Computed values

Calculations on the reaction Zr(N2H4)* + 4 F* → Zr vacancy + ZrF4(N2H4)(g) at a top Zr atom (originally bonded to 6 F; already out on the surface, 6.4 Å from its lattice site) on fluorinated (1̄11) surface of monoclinic ZrO₂ with 18.0 F atoms per nm² (1.33 nm² supercell with the surface rebuilt) with HSE06-D3(BJ)//r²SCAN+rVV10 (remark: not checked against measurements; a state may be metastable; includes a rearrangement of the surface; the surface has many rebuilt forms, and lower ones may exist; the surface is metastable, as it has a lower form) yield a desorption energy of the volatile etch product of 2.74 eV.

With harmonic transition-state theory on optB88-vdW//rev-vdW-DF2, we obtain for the reaction Mo((CH3)3CN)2Cl2* → Mo((CH3)3CN)2Cl* + Cl* on Mo(110) precovered with 3.4 C2H5 per nm² (slab cell with a surface area of 1.75 nm²) (remark: the same calculation in rev-vdW-DF2 missed its lab check on clean surfaces' barriers; it may split as it lands; the saddle has no imaginary mode on a rigid slab; may be too fast, as any rise to the separated fragments isn't counted) a log10 of the forward rate constant in s⁻¹ at 200 °C of 11.3, a log10 of the forward rate constant in s⁻¹ at 300 °C of 11.5 and a log10 of the forward rate constant in s⁻¹ at 400 °C of 11.6.

Calculations on outward diffusion of P at the Al-terminated Al3Ta(110) surface (1.4 P atoms/nm², from its most stable site 2.15 to 5 Å deep to that on the surface) with BEEF-vdW on rescaled rev-vdW-DF2 geometries (remark: not checked against measurements; metastable, as a structure with a displaced host atom lies over 1 eV lower; the saddle leads to a state with a displaced host atom; not the effective barrier, as the route passes a lower minimum that would trap the atom) yield a saddle-point energy relative to the initial site, ZPE not included of 0.30 eV.

With r2SCAN meta-GGA, we obtain for an In atom (bonded to 6 O; 3.44 Å from the defect) at interstitial H (charge +1; as a hydroxyl; nearest metals In at 2.4 Å, In at 2.4 Å, In at 3.0 Å, Ga at 3.1 Å and Ga at 3.1 Å) in amorphous In-Ga-O with In:Ga = 2:1 (remark: such values missed their lab check, which had only other elements; a learned potential made the glass) a ¹¹⁵In nuclear quadrupole coupling constant (C_Q) of 147 MHz and an asymmetry parameter of the nuclear quadrupole interaction of 0.28.

Calculations on the band of the bend of CH bonded to two C and Ru (the 5th highest in wavenumber of 6 such; 2 modes per cell) at the reacting site before the step O-Ru(C5H5)(CO)2* + H2O → O-Ru(OH)(CO)2* + CpH (earlier: RuCpEt(CO)2 binds at O-H and loses Et as C2H6) on α-cristobalite SiO₂(101) slab bearing 4.9 single silanols (≡Si-OH) per square nanometer of surface (1.6 nm² per periodic cell) with r²SCAN+rVV10 (remark: such values missed their lab check in r2SCAN+rVV10) yield a lower end of the band's harmonic frequency range of 936 1/cm and a maximum harmonic wavenumber among the band's modes of 950 1/cm.

Calculations on Ga(Mo) in 2H-molybdenum disulfide with DD-RSH-CAM (remark: a lower state may be missing; this method missed its lab check) yield a transition level ε(−/2−) measured down from the CBM of 0.47 eV.

With HSE06 at r²SCAN's lattice, we obtain for Y(Hf)-Si(Hf) in hafnium silicate in I4₁/amd (charge state -2, C1 symmetry) an average distance between the defect Si atom and 3 neighboring O atoms of 1.724 Å.

With optB86b-vdW on r²SCAN geometries, we obtain for Mn on Si's site in RhSi in Pnma (rich limits set by the pure elements or spontaneous vacancies, ignoring other compounds) (remark: not checked against measurements) a dissolution energy of Mn from bulk Mn (Rh-rich) of 0.87 eV and a dissolution energy of Mn from bulk Mn (Si-rich) of 2.44 eV.